Calculated properties

We ran r²SCAN+rVV10 on monoclinic Cs₂Ag₂ThSe₄ (C2/m) and found that its rms displacement along one axis at 298 K (Cs) is 0.136 Å, its rms displacement along one axis at 298 K (Ag) is 0.141 Å, its rms displacement along one axis at 298 K (Th) is 0.092 Å and its rms displacement along one axis at 298 K (Se) is 0.109 Å.

We ran r²SCAN+U on rhombohedral BaMn(CO₃)₂ (R3̄) and found that its energy above hull is 15 meV/atom and its density is 4.00 g/cm³.

We ran r²SCAN + SOC on mobile electrons in tetragonal Ba₃In₂O₆ (I4/mmm) and found that its Seebeck coefficient at 300 K (doping 1e+18 per cm³) is -379 μV/K, its Seebeck coefficient at 300 K (doping 1e+19 per cm³) is -192 μV/K and its Seebeck coefficient at 300 K (doping 1e+20 per cm³) is -66 μV/K.

We ran r²SCAN+U and HSE06 on Mg2InWO6 (P1) (remark: signs depend on the cell's orientation) and found that its piezoelectric stress coefficient (e21) is -0.47 C/m², its piezoelectric stress coefficient (e22) is 0.17 C/m², its piezoelectric stress coefficient (e23) is -0.09 C/m², its piezoelectric stress coefficient (e24) is 0.30 C/m², its piezoelectric stress coefficient (e25) is -0.16 C/m² and its piezoelectric stress coefficient (e26) is 0.34 C/m².

When orthorhombic MgSO₄ (Pnma) is calculated with r²SCAN, the isochoric specific heat at 298 K is 0.785 J/(g K).

We ran HSE06 + SOC on mobile electrons in triclinic C₁₁H₁₆N₂O₆Zn (P1) (remark: The electrons are so heavy that they may hop rather than move in bands, which the calculation assumes) and found that its Seebeck coefficient at 600 K (doping 1e+18 per cm³) is -752 μV/K, its Seebeck coefficient at 600 K (doping 1e+19 per cm³) is -553 μV/K, its Seebeck coefficient at 600 K (doping 1e+20 per cm³) is -354 μV/K and its Seebeck coefficient at 600 K (doping 1e+21 per cm³) is -145 μV/K.

When GdGa6 (P4/nbm) is calculated with r²SCAN (remark: has imaginary modes; without LO-TO splitting), the top optical phonon is 264 cm⁻¹.

We ran r²SCAN on orthorhombic Cu₃TaTe₂S₂ (Cmm2) and found that its elastic constant (C11) is 97.5 GPa, its elastic constant (C12) is 21.9 GPa, its elastic constant (C13) is 20.5 GPa, its elastic constant (C22) is 68.8 GPa, its elastic constant (C23) is 16.2 GPa and its elastic constant (C33) is 75.7 GPa.

When positive charge carriers (holes) in monoclinic Sc₂Se₂S (C2/m) is calculated with r²SCAN + SOC (remark: The undoped crystal's own electrons and holes change the coefficient by 10 μV/K or more up to 10¹⁸ per cm³ at 900 K, and the second set's often at heavier doping and lower temperature too. Those values hang on the gap, and on giving electrons and holes the same relaxation time. r2SCAN usually makes a gap too narrow. HSE06 gives these bands a gap of 1.41 eV), the Seebeck coefficient at 300 K (doping 1e+18 per cm³) is 445 μV/K, the Seebeck coefficient at 300 K (doping 1e+19 per cm³) is 256 μV/K, the Seebeck coefficient at 300 K (doping 1e+20 per cm³) is 100 μV/K and the Seebeck coefficient at 300 K (doping 1e+21 per cm³) is 33 μV/K.

We ran r²SCAN on LiBO2 (I-42d) and found that its isochoric specific heat at 298 K is 1.07 J/(g K).

We ran r²SCAN + SOC on rhombohedral Ag₂TiTeO₆ (R3) (remark: The undoped crystal's own electrons and holes change the coefficient by 10 μV/K or more up to 10¹⁸ per cm³ at 900 K, and the second set's often at heavier doping and lower temperature too. Those values hang on the gap, and on giving electrons and holes the same relaxation time. r2SCAN usually makes a gap too narrow. HSE06 gives these bands a gap of 2.41 eV) and found that its undoped Seebeck coefficient with scattering by density of states (900 K) is -664 μV/K.

When rhombohedral Sn₃GeTe₄ (R3m) is calculated with HSE06 + SOC, the undoped conductivity over relaxation time (a, 300 K) is 0.017 ×10¹⁸ per Ω m s, the undoped conductivity over relaxation time (a, 600 K) is 0.30 ×10¹⁸ per Ω m s, the undoped conductivity over relaxation time (a, 900 K) is 1.4 ×10¹⁸ per Ω m s, the undoped conductivity over relaxation time (c, 300 K) is 0.039 ×10¹⁸ per Ω m s, the undoped conductivity over relaxation time (c, 600 K) is 0.56 ×10¹⁸ per Ω m s and the undoped conductivity over relaxation time (c, 900 K) is 1.9 ×10¹⁸ per Ω m s.